Formula	System	Method	Remark	Distance from adsorbate Br to the bonded surface Si atom [Å]	Distance from adsorbate Br to the bonded surface Co atom [Å]	Height h above the top non-H atom of the adsorbate-free slab [Å]
adsorbate-free (111) surface of CoSi<sub>2</sub> with Si/Co/Si as its top three atomic layers	Br atom (bonded to Si and Co of the surface; one of 2 alike) of reacted SiBr4 (split into Br2Si (on Co and Si) and 2 × Br (on Co and Si)), 0.91 nm⁻² coverage	r2SCAN+rVV10	other products may be lower	2.35	2.52	1.8